First-principles data

Calculations on In substituting for Sb in Pt7Sb (Fm-3m) (12.5% In) with DFT (r2SCAN) yield a density of states within about 0.4 eV of the Fermi energy of 1.000 states/eV per atom.
With r²SCAN+D3(BJ), we obtain for Cd2Mg2S3Te (#156) a ΔEf of -1.1 eV/atom.
Calculations on hydrogen on the oxygen site in scheelite-type strontium molybdate (12.5% H substitution) with r²SCAN+D3(BJ)-ATM (remark: doubtful: differences from other cells or methods may come from unequal k-meshes, smearings or other settings) yield a maximum local spin moment of 0.455 Bohr magnetons.
With r²SCAN+D3(BJ)-ATM, we obtain for neutral interstitial hydrogen in In5NAs4 (#82) (30-atom simulation cell, with respect to the elemental phases) a ΔEf of 0.8 eV.
Calculations on the (10-11) surface of Ru4Ir (R-3m) (6.9 Å film) with BEEF-vdW (remark: doubtful: it includes the strain energy of another functional's geometry) yield an E_surf of 3.0 J/m2.
Calculations on the ZrNaRb2OF5(100) surface (#107) (thickness t = 6.1 Å) with hybrid DFT (HSE06) yield a computed smallest valence-to-conduction band gap at the same k-point of 5.725 eV.
With hybrid DFT (HSE06), we obtain for arsenic on the tellurium site (site 1 of 4) in WSTe (#1) (1/8 substitution) (remark: doubtful: it includes the strain energy of another functional's geometry) a substitution energy of 0.6 eV.
Calculations on Na2ZrTeO6 (R-3) with DFT (r2SCAN) yield a 50th-percentile optical transition energy of 9.548 eV.
With DFT (r2SCAN), we obtain for the Al5Ni2TaTi2(101) surface (#127) (thickness t = 3.6 Å) (remark: doubtful: the gap is so narrow that the bands may be crossed or inverted) a computed smallest valence-to-conduction band gap at the same k-point of 0.016 eV.
Calculations on a neutral silver-site vacancy (next to 8 Ag, 3 Mg and 1 Y) in Ag6YMg (#12) (32-atom simulation cell, with respect to the elemental phases) with DFT-LDA (remark: doubtful: it includes the strain energy of another functional's geometry) yield a ΔEf of 1.2 eV.
With hybrid DFT (HSE06), we obtain for neutral antisite beryllium on the magnesium sublattice in Zn2BeMgO4 (#121) (periodic cell with 40 atoms) a computed largest spacing between adjacent energy levels near the Fermi level of 3.919 eV and a computed highest occupied to lowest unoccupied eigenvalue gap of 3.919 eV.
Calculations on carbon on the oxygen site (next to 1 Ir) in IrBa2O4 (#139) (1/20 substitution) with DFT (PBEsol) yield a density of states within about 0.4 eV of the Fermi energy of 0.453 states/eV per atom.
Calculations on the (010) surface of MgPb2SnSe4 (C2/m) (6.3 Å film) with DFT (r2SCAN) yield a mean NN distance of 2.725 Å, a slab thickness between the outermost nuclei of 4.330 Å and a minimum atomic pair distance r_min of 2.492 Å.
With DFT (r2SCAN), we obtain for In5P3As2 (#166) a unit cell dimension a of 3.930 Å, a lattice parameter c of 48.50 Å, a calculated density of 6.272 g/cm3, a mean NN distance of 2.758 Å and a minimum atomic pair distance r_min of 2.723 Å.
With DFT-LDA, we obtain for the Sn3Sr2O8(110) surface (#12) (thickness t = 16.7 Å) an ionisation energy of 5.4 eV.
Calculations on bromine on the selenium site in Cu3AsSe4 (#215) (1/16 substitution) with r²SCAN+D3(BJ)-ATM yield a density of states within about 0.4 eV of the Fermi energy of 0.439 states/eV per atom.